Simulation summary

formula  symmetry  case  functional  wavenumber of the lowest-lying optical phonon at the Brillouin zone centre (negative if imaginary) [cm⁻¹]  direction-averaged optical dielectric constant  n∞ (orientational average)
GaAlAsP  Pmm2, no. 25  at 3 GPa  DFT (PBEsol)  87.16  10.15  3.186